When Ti4GaC2P (space group #187) is calculated with PET-OMat-S (machine-learned potential), the lowest zone-center optical phonon frequency (negative if imaginary) is 103.7 cm⁻¹. When Y2Cu2Te (space group #187) is calculated with MACE-MPA-0 (machine-learned potential), the lowest zone-center optical phonon frequency (negative if imaginary) is 79.11 cm⁻¹. We ran DFT-HSE06 on Cd3HgZn2Te6 (space group #156) (under 0.5 GPa pressure) and found that its lowest zone-center optical phonon frequency (negative if imaginary) is 18.62 cm⁻¹. When Y2CBr2 (space group R-3m) (+2.4% shear strain between [11-20] and [0001]) is calculated with r2SCAN+D3(BJ), the lowest zone-center optical phonon frequency (negative if imaginary) is 78.26 cm⁻¹.